Simulation summary

| compound | symmetry | theory | remark | net moment [μB/atom] |
|---|---|---|---|---|
| perfluoropentacene (C22F14) | - | r2SCAN+D4 | - | 0.0 |
| Zn2SiS4 | I-4, tetragonal | B3LYP | - | 0.0 |
| LaCuTeS | P21/c, monoclinic | r2SCAN+rVV10 | - | 0.0 |
| Na3PO4 (trisodium phosphate) | Pmn21, orthorhombic | r2SCAN+rVV10 | - | 0.0 |
| SrW4O12 | Im-3m, cubic | r2SCAN meta-GGA | - | 0.0 |
| ordered Ag2Te2.5S0.5 | Pmmn, orthorhombic | r2SCAN meta-GGA | - | 0.0 |
| Co3InSn2 | P6/mmm | DFT (PBEsol) | the magnetic order is undecided | 0.1 |
| 1T-iridium ditelluride | - | vdW-DF3-opt2 | - | 0.0 |
| Ce3Al | Pm-3m, cubic | r2SCAN meta-GGA | - | 1.0 |
| InCrTeO6 | P321, trigonal | r2SCAN meta-GGA | the magnetic order is undecided | 0.1 |
| SrIn2 | P63/mmc, hexagonal | r2SCAN meta-GGA | - | 0.0 |
| Li5PSe4Cl2 | Cm, monoclinic | rev-vdW-DF2 | - | 0.0 |